{"compound": "gaseous Cu(CO)2⁻", "system": "triplet, anion of: dicarbonylcopper", "method": "r2SCAN-D4//ωB97X-D3(BJ)", "remark": "the singlet is spin-contaminated, so the true gap is probably about twice this", "electronic energy of the singlet state with respect to the triplet state [eV]": 0.14}
{"compound": "gaseous Mo(NtBu)(NH2)⁺", "system": "triplet, cation of: amido(tert-butylimido)molybdenum", "method": "ωB97M-V//ωB97X-D3(BJ)", "remark": "the singlet is spin-contaminated, so the true gap is probably about twice this", "electronic energy of the singlet state with respect to the triplet state [eV]": 0.36}
{"compound": "gaseous MoO2H⁻", "system": "triplet, anion of: hydridodioxomolybdenum", "method": "ωB97M-V//ωB97X-D3(BJ)", "remark": "the singlet is spin-contaminated, so the true gap is probably about twice this", "electronic energy of the singlet state with respect to the triplet state [eV]": 0.23}
{"compound": "gaseous Se(CF3)⁺", "system": "triplet, cation of: (trifluoromethyl)selenium", "method": "r2SCAN-D4//ωB97X-D3(BJ)", "remark": "the singlet is spin-contaminated, so the true gap is probably about twice this", "electronic energy of the singlet state with respect to the triplet state [eV]": 0.38}
{"compound": "gaseous WF2Cl⁻", "system": "triplet, anion of: chlorodifluorotungsten", "method": "ωB97M-V//ωB97X-D3(BJ)", "remark": "the singlet is spin-contaminated, so the true gap is probably about twice this", "electronic energy of the singlet state with respect to the triplet state [eV]": 0.30}
{"compound": "gaseous V(OMe)2⁺", "system": "triplet, cation of: dimethoxovanadium", "method": "ωB97M-V//ωB97X-D3(BJ)", "remark": "the singlet is spin-contaminated, so the true gap is probably about twice this", "electronic energy of the singlet state with respect to the triplet state [eV]": 0.43}
{"compound": "gaseous Ge(NH2)⁻", "system": "triplet, anion of: amidogermanium", "method": "r2SCAN-D4//ωB97X-D3(BJ)", "remark": "the singlet is spin-contaminated, so the true gap is probably about twice this", "electronic energy of the singlet state with respect to the triplet state [eV]": 0.16}
{"compound": "gaseous AgF2⁺", "system": "triplet, cation of: silver difluoride", "method": "B2GP-PLYP-D3(BJ)//ωB97X-D3(BJ)", "remark": "the singlet is spin-contaminated, so the true gap is probably about twice this; a ground state's spin is unsure", "electronic energy of the singlet state with respect to the triplet state [eV]": 0.00}